When W2Ru5SiB2 in P4/mbm is calculated with DFT (r2SCAN), the average Bader charge of W is 0.95 e, the average Bader charge of Ru is -0.45 e, the average Bader charge of Si is 0.75 e and the average Bader charge of B is -0.21 e.

We ran DFT (r2SCAN) on YAg(SeO4)2 in R-3 and found that its average Bader charge of Ag is 0.78 e, its average Bader charge of Y is 2.37 e, its average Bader charge of Se is 2.99 e and its average Bader charge of O is -1.14 e.

When Hf2CuGe in P21/m is calculated with DFT (r2SCAN), the average Bader charge of Hf is 1.47 e, the average Bader charge of Cu is -1.37 e and the average Bader charge of Ge is -1.56 e.

We ran DFT (r2SCAN) on itsiite (Ba2CaSi4B2O14) and found that its average Bader charge of Ba is 1.69 e, its average Bader charge of Ca is 1.63 e, its average Bader charge of Si is 3.33 e, its average Bader charge of B is 2.44 e and its average Bader charge of O is -1.66 e.